compound & symmetry & system & method & remark & result \\
\hline
BaPdZn₂Si & I4mm & +3% [110]/[001] shear strain & HSE06 hybrid DFT & - & calculated VBM–CBM gap 0.00 eV \\
In2Ga2AlAs5 & R3m & - & sX-LDA & - & calculated min. direct gap 0.431 eV \\
L12 ZrRh₃ & - & ε_biax = +3.6% in the (111) plane, all other strains zero & PET-MAD-S 1.6 (machine-learned potential) & without LO-TO splitting & ω_max(Γ) 178 1/cm \\
cadmium silicon phosphide chalcopyrite & - & under uniaxial strain of +3.6% in the [110] direction & DFT (PBEsol) & - & lowest zone-centre optic mode frequency (negative when imaginary) 63.74 1/cm \\
MgTaN₂ & I4₁/amd & - & r2SCAN meta-GGA & without LO-TO splitting & ω_max(Γ) 593 1/cm \\
ZrPtGe & P6₃mc & - & PET-OMAD-S (machine-learned potential) & - & enthalpy of formation -1.02 eV per atom \\
MgSc2Hf & P4/mmm & - & PET-MAD-S 1.6 (machine-learned potential) & - & enthalpy of formation 0.01 eV per atom \\
AlBN₂ & P-4m2 & - & RS-DDH & - & calculated min. direct gap 4.809 eV \\
BaSrMg4As4 & C2/m & - & r2SCAN meta-GGA & - & enthalpy of formation -1.16 eV per atom \\
TiNi₂ & Fd-3m & under uniaxial strain of +0.8% in the [001] direction & HSE06 hybrid DFT & - & V/N 12.2 Å^3/atom \\
FeRu₃Ga₁₂ & Amm2 & ε_biax = +3.6% in the (001) plane, all other strains zero & PET-MAD-S 1.6 (machine-learned potential) & - & lowest zone-centre optic mode frequency (negative when imaginary) 54.41 1/cm \\
RbNaZn2As2 & P-3m1 & - & DFT (PBEsol) & - & m_e* 0.04 mₑ \\
KAuS2 & P4/mbm & - & r2SCAN meta-GGA & - & static ε_r 8.9 \\
HfTa3Si2 & Fmm2 & - & mBEEF & - & V/N 16.1 Å^3/atom \\
AgBSe₂ & C2/m & - & r2SCAN meta-GGA & - & lowest zone-centre optic mode frequency (negative when imaginary) 66.04 1/cm \\
Cu₃AsSe₄ & P-43m & at a pressure of 1.5 GPa & r2SCAN meta-GGA & - & electronic density of states near the Fermi level (within about 0.2 eV) 0.343 states/eV per atom \\